First-principles data

GGA-PBEsol predicts that SnSi3Ge4 (Pm) has a computed band gap of 0.2 eV.

GGA-PBEsol gives H₆Mg₂Sr (P4/mmm) (pressurized to 4 GPa) a lowest optical phonon frequency at Γ (imaginary shown as negative) of 168.6 cm-1, a mean electronic dielectric constant ε∞ of 3.915, a zero-frequency electronic refractive index (directional average) of 1.978 and a ne − no of -0.128.

HISS predicts that Zn2HgSe3 (I212121) has a computed lowest direct bandgap of 1.336 eV.

GGA-PBEsol gives WAlO4 (C2/m) (+1% biaxial strain in the (010) plane, other dimensions held) a lowest optical phonon frequency at Γ (imaginary shown as negative) of 153.4 cm-1.

mBJ gives LaNOSr (R3m) a computed band gap of 2.7 eV.

GGA-PBEsol predicts that 27R-SiC (R3m) (+2% uniaxial strain along [0001], other dimensions held) has a lowest optical phonon frequency at Γ (imaginary shown as negative) of 97.43 cm-1, a mean electronic dielectric constant ε∞ of 7.259, a zero-frequency electronic refractive index (directional average) of 2.694 and a ne − no of 0.083. Experimentally, unstrained SiC (3C, F-43m) has an electronic permittivity of 6.38 (infrared transmission). Experimentally, unstrained SiC (hexagonal (synthetic moissanite), P63mc) has a size of the birefringence of 0.043 (single crystal, at 589 nm). Experimentally, unstrained SiC (wurtzite, P63mc) has a refractive index of 2.654.

GGA-PBEsol predicts that ordered Sr₀.₅Ca₁.₅Rh₃Mg (R3m) has a K0 of 97 GPa.

r²SCAN predicts that In₃Pd₂ (P3̄m1) has a unit-cell parameter a of 4.548 Å, a c lattice constant of 5.574 Å, a volumetric mass density of 9.268 g/cc and a mean nearest-neighbour (NN) spacing of 2.756 Å. In the lab, it shows a = 4.52, c = 5.49 Å (D5_13).

AM05 predicts that Sr2PdCu (R3m) (-3% biaxial strain in the (11-20) plane, other dimensions held) has a density of states within about 0.2 eV of the Fermi energy of 0.650 states/eV per atom and a Fermi-surface average of vF of 4.654 10⁵ m/s.

r²SCAN predicts that ordered AgAlSeTe₀.₅S₀.₅ (P1) (pressurized to 2 GPa) has a V/N of 24 Å³/atom.

r²SCAN gives ordered K₀.₅Na₀.₅TlI₂ (P2/m) (-1.5% uniaxial deformation along [100]) a lowest optical phonon frequency at Γ (imaginary shown as negative) of 21.69 cm-1, a mean electronic dielectric constant ε∞ of 3.879 and a zero-frequency electronic refractive index (directional average) of 1.970.

HSE12s predicts that CuAgHgGeS4 (I-4) has an effective mass of electrons of 0.16 m_e.